Hg2ZnMgSeTe3 (No. 25) by PBEsol+D3(BJ) (remark: doubtful: it includes the strain energy of another functional's geometry) → enthalpy of mixing ΔH_mix from the Pmm2 end members MgZn3SeTe3 and MgHg3SeTe3 7.909 meV/atom